First-principles data

Compound & Method & Result \\
\hline
Σ17(410) grain boundary in Cu with substitutional S at the tight site & LDA (SIESTA, unrelaxed, minimal basis) & GB resistance-area product (RA) 0.6589 fΩ m² \\
Bi hopping along Si³⁺-O-Si⁴⁺ at a Si(110)/SiO2 interface, model C (across 5: Si-O-Si 132°) & r2SCAN (CP2K, relaxed, test path: True) & site energy difference (final site minus initial site) 0.0627 eV; energy barrier for the hop 0.642 eV \\
oxygen on a monolayer of Tc on Ti on Ru(0001) & PET-MAD (a learned potential) & O adsorption energy at 1/4 ML coverage -4.66 eV; incremental adsorption energy of O from 1/4 to 1/2 ML coverage -4.02 eV; E_ads(O) from 1/2 to 1 ML -3.93 eV; surface-normal vibrational wavenumber of O at 1/4 ML 540 cm⁻¹ \\
Σ11(113) GB in Ir with substitutional Cl at the compressed site & PET-MAD (a learned potential) & segregation energy normalized by the number of defects -1.37 eV; γGB -1.33 J m-2; grain boundary expansion 1.49 Å \\
P-doped a-Ti₀.₃₃Si₀.₆₇/Si contact (sample 1, dopant on Si site 1 in plane 5, with 4 Si neighbors) & r2SCAN (VASP, relaxed, k points: 6) & segregation energy E_seg from the bulk -0.38 eV; ΔΦBn -0.915 eV; volume change on adding the dopant -2.07 Å³ \\
Al(OH) + H₃Ge–NHSiH₃ insertion reaction & OrbMol (a learned potential, on PBE0 structures) & binding energy Eb of the complex 24.87 kJ/mol; activation barrier for insertion 48.61 kJ/mol; ΔrE -175.37 kJ/mol \\
B-doped a-Ti₀.₅₀Si₀.₅₀/Si contact (sample 23, dopant on Si site 1 in plane 5, with 4 Si neighbors) & a tunnelling model on HSE06+SOC & log₁₀[ρc/(Ω cm²)] -9.39 \\
In for Si in plane 1 (site 1, with 2 Pt and 2 Si as neighbours) at a contact of amorphous Pt0.50Si0.50 on Si, sample 3 & PET-MAD (a learned potential, unrelaxed) & segregation energy E_seg from the bulk 0.109 eV \\
Ru (112̄4) grain boundary (structure 2) with S at interstitial site 2 & r2SCAN & segregation energy normalized by the number of defects -2.51 eV; γGB 0.838 J m-2; grain boundary expansion 0.617 Å; GB resistance-area product (RA) 0.7821 fΩ m² \\
(10-15) grain boundary in Ru with C in hole 1 and C in hole 2 and S for its roomy atom & r2SCAN (our DFT code, on a learned potential's structure, mesh ang: 32) & segregation energy normalized by the number of defects -1.41 eV; γGB -0.0933 J m-2 \\
Σ11(113) GB in Co with substitutional P at the compressed site & r2SCAN & segregation energy normalized by the number of defects -0.244 eV; γGB 0.174 J m-2; grain boundary expansion 0.997 Å \\
In-on-Si defect in atomic layer 2 (site 2, next to 4 Si atoms) of the Si/amorphous Ti₀.₅₀Si₀.₅₀ junction, wide sample 4 & HSE06+SOC & segregation energy E_seg from the bulk -2.42 eV; ΔΦBn 0.175 eV \\
Sb for Si in the film (site 2, with 3 Ti and 2 Si as neighbours) at a contact of amorphous Ti0.33Si0.67 on Si, sample 3 & PET-MAD (a learned potential, unrelaxed) & segregation energy E_seg from the bulk -0.937 eV \\
Σ9(221) grain boundary in Cu with C in hole 1 and C in hole 3 and C for its roomy atom and C for its tight atom & r2SCAN & segregation energy normalized by the number of defects -0.772 eV; γGB -1.72 J m-2; grain boundary expansion 1.51 Å; GB resistance-area product (RA) 1.744 fΩ m² \\
As for Ge in plane 3 (site 3, with 3 Ge and 1 Si as neighbours) at a contact of amorphous Ti0.33(Si,Ge)0.67 on Si0.5Ge0.5, sample 3 & a tunnelling model on HSE06+SOC & log₁₀[ρc/(Ω cm²)] -9.49 \\
CHF + H₃Si–GeH₃ insertion reaction & CCSD(T) at the basis limit & activation barrier for insertion 6.61 kJ/mol; ΔrE -317.70 kJ/mol; triplet energy of the inserting species relative to its singlet 66.52 kJ/mol \\